compound & space group & system & method & remark & result \\
\hline
bytízite (Cu$_3$SbSe$_3$) & - & neutral point defect $\mathrm{Va_{Sb}}$, Sb-rich limit & DFT-r2SCAN & ends as another defect, in which one Cu atom has left its own site and ends 1.1 Å from the empty one & formation energy -0.13 eV \\
triclinic C$_{12}$H$_{14}$N$_2$O$_3$ & P$\bar{1}$, No. 2 & - & r²SCAN+rVV10 shifted to the HSE06 gap & - & Abbe number 3.4 \\
monoclinic ordered CaHf$_{0.5}$Zr$_{0.5}$O$_3$ & P2$_1$/c, No. 14 & point defect $\mathrm{Va_{Ca}}$, in the growth environment that most promotes this defect & r²SCAN with HSE06 band edges & further charges may be stable & formation energy with Fermi level at valence band top (charge +4) 1.35 eV; formation energy with Fermi level at valence band top (charge +3) 1.13 eV \\
double perovskite Ba2YBiO6 & Fm-3m & holes & HSE06 + spin-orbit coupling & - & highest power factor over relaxation time (300 K) 41 ×10¹⁰ W/(m K² s); highest power factor over relaxation time (600 K) 74 ×10¹⁰ W/(m K² s); highest power factor over relaxation time (900 K) 90 ×10¹⁰ W/(m K² s) \\